B-tantalum(V) oxide (space group C2/c, monoclinic), Ir(Ta), 1 in 8 by r2SCAN+D3(BJ)-ATM => substitution energy E_sub 9.0 eV
Ti2VGe6 (001) surface (space group C222, orthorhombic), 20.0 Å film by MS-PBEl => D(E) averaged from about 0.2 eV below to about 0.2 eV above E_F 0.529 states/eV per atom
Ti2MoGe6 (space group C222, orthorhombic) by DFT (PBEsol) => atomic volume 15 Å³/atom
lutetium(III) telluride (100) surface (space group Fddd, orthorhombic), 8.4 Å film by hybrid DFT (HSE06) => mean nearest-neighbor separation 2.880 Å, distance between the top and bottom atomic planes of the slab 7.486 Å, shortest interatomic distance 2.795 Å
NbSn (space group Cmcm, orthorhombic) by DFT (PBEsol) => atomic volume 20 Å³/atom
Zr2N2AtI (space group C2/c, monoclinic) by PET-MAD-S 1.6+D3(BJ) (machine-learned potential) => atomic volume 25 Å³/atom
Co2ZnSn4 (space group R-3m, rhombohedral) by hybrid DFT (HSE06) => D(E) averaged from about 0.2 eV below to about 0.2 eV above E_F 0.348 states/eV per atom
Mg3V2O8 (space group R-3m), Ti substituting for V, 1 in 4 by hybrid DFT (HSE06) => computed maximum gap around the Fermi energy 3.602 eV, computed ε(lowest unoccupied) − ε(highest occupied) 0.306 eV, total magnetic moment per cell 1 Bohr magnetons, largest on-site spin moment 0.223 Bohr magnetons [measured: undoped Mg3V2O8 (Cmce): optical gap = 3.85 eV (fundamental absorption boundary, optical absorption)]
Y2Rh3Cu (space group R-3m), Au substituting for Cu, 1 in 4 by hybrid DFT (HSE06) => D(E) averaged from about 0.4 eV below to about 0.4 eV above E_F 0.565 states/eV per atom
Ca2Pd3Sn2 (space group R3m, rhombohedral), neutral Va(Sn) (11-fold site), 28-atom cell by DFT (PBEsol) => D(E) averaged from about 0.4 eV below to about 0.4 eV above E_F 0.491 states/eV per atom
Ca8CuNi3 (space group Pm, monoclinic) by DFT (r2SCAN) => D(E) averaged from about 0.4 eV below to about 0.4 eV above E_F 0.745 states/eV per atom, ΔE_mix vs. Pnma Ca2Ni and Pnma Ca2Cu -0.365 meV atom⁻¹
Co4Ni2Al9 (space group R3, rhombohedral) by BEEF-vdW => atomic volume 14 Å³/atom
V5MoMn4 (space group P4/mmm), (101) surface, 8.5 Å film by DFT (r2SCAN) => D(E) averaged from about 0.2 eV below to about 0.2 eV above E_F 0.771 states/eV per atom
Hf4CoZn (space group P4/mmm, tetragonal) by GAM => D(E) averaged from about 0.4 eV below to about 0.4 eV above E_F 0.748 states/eV per atom, degree of spin polarisation around E_F -3.30 %, largest on-site spin moment 1.125 Bohr magnetons
GdCr2Si2 (100) surface (space group I4/mmm, tetragonal), 5.7 Å film by mBEEF (remark: doubtful) => net magnetic moment μ 2.1 μB/atom
CoPd4Ni3 (space group P3m1), (11-20) surface, 6.6 Å film by hybrid DFT (HSE06) (remark: doubtful: it includes the strain energy of another functional's geometry) => surface energy 1.3 J/m²